hcp Co / EAM (force field) / lowest optical phonon at the zone centre (negative if imaginary): 163.5 cm⁻¹
LaH2 [Fm-3m], constrained to the LuH2 lattice / r2SCAN (remark: doubtful) / lowest optical phonon at the zone centre (negative if imaginary): 1217 cm⁻¹
C54 TiSi2 [Fddd] / LDA / lowest optical phonon at the zone centre (negative if imaginary): 186.7 cm⁻¹
Al4P2BiSb [Pmm2] / MACE-MPA-0 (machine-learned potential) / lowest optical phonon at the zone centre (negative if imaginary): 55.47 cm⁻¹
ordered In0.625Ga0.375Te [C2] / PET-OMAD-S (machine-learned potential) / lowest optical phonon at the zone centre (negative if imaginary): 24.79 cm⁻¹
ordered AlSe0.25S0.75 [P3m1], constrained to the Ga4SeS3 lattice / PBE+D3(BJ) / lowest optical phonon at the zone centre (negative if imaginary): 30.42 cm⁻¹ / mean electronic relative permittivity: 6.213 / long-wavelength refractive index (mean over directions): 2.493 / birefringence (extraordinary less ordinary index): -0.287
ordered Ge0.875Si0.125 [P3m1], +1% (0001) biaxial strain / GFN1-xTB (tight binding) / lowest optical phonon at the zone centre (negative if imaginary): 42.82 cm⁻¹
Mg4N [Pm-3m] / revPBE / lowest optical phonon at the zone centre (negative if imaginary): 214.2 cm⁻¹
Al2NbSbO8 [Cm] / PBEsol / lowest optical phonon at the zone centre (negative if imaginary): 114.6 cm⁻¹ / mean electronic relative permittivity: 3.990 / long-wavelength refractive index (mean over directions): 1.997
ordered Zn0.5Cd0.5O [P4/mmm], +3.6% (100) biaxial strain / r2SCAN / lowest optical phonon at the zone centre (negative if imaginary): -175.3 cm⁻¹
hexagonal diamond Si [P63/mmc] / GFN1-xTB (tight binding) / lowest optical phonon at the zone centre (negative if imaginary): 90.48 cm⁻¹
ordered Al0.25In0.75As [P-43m] / vdW-DF-C09 / lowest optical phonon at the zone centre (negative if imaginary): 45.37 cm⁻¹
Hf4GeAlC2 [P-6m2] / SevenNet-l3i5 (machine-learned potential) / lowest optical phonon at the zone centre (negative if imaginary): 45.19 cm⁻¹
SnZnO2 [P21/m] / PBE+D3(BJ) / lowest optical phonon at the zone centre (negative if imaginary): 64.57 cm⁻¹
LiBiNb2O6 [P4/mmm] / PBE / lowest optical phonon at the zone centre (negative if imaginary): -194.2 cm⁻¹
NdFeCoGe2 [I-4m2] / SevenNet-l3i5 (machine-learned potential) / lowest optical phonon at the zone centre (negative if imaginary): 115.9 cm⁻¹
ordered Sn0.2Si0.8C [P3m1], uniaxial [11-20] strain of +3% / PBEsol / lowest optical phonon at the zone centre (negative if imaginary): 98.24 cm⁻¹ / mean electronic relative permittivity: 7.750 / long-wavelength refractive index (mean over directions): 2.784
TiVMoC2 [R3m] / PET-OMAD-S (machine-learned potential) / lowest optical phonon at the zone centre (negative if imaginary): 135.1 cm⁻¹
antifluorite Mg2Pb, -0.75% (001) biaxial strain / PBE / lowest optical phonon at the zone centre (negative if imaginary): 167.0 cm⁻¹
HfPtSi [F-43m] / PET-OMat-S (machine-learned potential) / lowest optical phonon at the zone centre (negative if imaginary): 178.3 cm⁻¹
Al4SbAs3 [P-43m] / PBE / lowest optical phonon at the zone centre (negative if imaginary): 82.32 cm⁻¹
LuScO3 [P3m1] / SevenNet-0 (machine-learned potential) / lowest optical phonon at the zone centre (negative if imaginary): 133.6 cm⁻¹
HfS2, 2D slab, biaxial in-plane strain ε = +2.25% / PBEsol / lowest optical phonon at the zone centre (negative if imaginary): 150.4 cm⁻¹
Sn2CdSeTe2 [P3m1] / SevenNet-0 (machine-learned potential) / lowest optical phonon at the zone centre (negative if imaginary): 20.63 cm⁻¹